Calculated properties

Task: estimate the PBE result for Pb₄SSeTe₂ [Fmmm].
Answer: density ρ 7.764 g/cc, average nearest-neighbor distance ⟨d$_{NN}$⟩ 3.106 angstrom, a-axis lattice constant 8.932 angstrom, length of lattice vector b 12.74 angstrom and cell length c 17.97 angstrom

Task: estimate the PET-MAD-S 1.6 (machine-learned potential) result for Sn3Si5 [R3m].
Answer: average volume per atom 25.4 Å³/atom

Q: What does HSE06 give for 2H-ScCuO2 [P63/mmc] (remark: doubtful: the step to a band edge, which was taken from another method's bands, may not hold here)?
A: The calculated E$_g$ is 3.80 eV.
In the lab, ScCuO2 (phase not stated) shows an optical gap of 3.3 eV.

Q: What does PET-OMat-S (machine-learned potential) give for CdZn3S3Se [P3m1]?
A: The K$_0$ is 60 GPa.

Task: estimate the HSE06 result for MoVS$_4$ [P$\bar{6}$m2] (ε$_{biax}$ = -3.6% in the (0001) plane).
Answer: maximum spin magnetic moment on a single atom 0.929 μB

Q: What does PBEsol+D3(BJ) give for SnGeSi$_4$P$_8$ [Pm] (fixed SnGeSi$_4$As$_8$ cell)?
A: The N(E) within ~0.4 eV of E$_F$ is 0.274 states/eV per atom.

Q: What does SevenNet-0 (machine-learned potential) give for ordered Zr$_{0.25}$Ti$_{0.75}$O$_2$ [Pm]?
A: The formation energy from the elements is -3.11 eV per atom.

Q: What does PET-OMAD-S (machine-learned potential) give for Ta4BC [I422] (+2.25% shear strain between [001] and [100])?
A: The energy relative to the unstrained structure is 2.951 meV atom⁻¹ and the shear stress component is 3.255 GPa.

Q: What does HSE06@PBE give for a sheet of Sb4S3SeTe2 (+1.2% uniaxial strain in its plane, at right angles to a shortest lattice vector) (remark: doubtful)?
A: The ionization potential (IP) is 5.36 eV.

Q: What does PBEsol give for Hf$_3$Si$_3$N$_8$ [P$\bar{6}$] (remark: doubtful: it includes the strain energy of another functional's geometry)?
A: The formation energy from the elements is -1.26 eV per atom.

Q: What does PET-OMat-S (machine-learned potential) give for YCoGe5 [P4/mmm]?
A: The single-crystal elastic constant C44 is 18.74 GPa, the Poisson's ratio (Hill) is 0.356, the longitudinal sound speed in the polycrystalline material is 4.157 km/s, the v$_t$ (polycrystal) is 1.964 km/s and the θ$_D$^el is 250.9 K.

Q: What does r2SCAN give for Ga6AlP2As5 [R3m] (-2% uniaxial strain along [0001])?
A: The conduction-band effective mass is 0.13 m₀.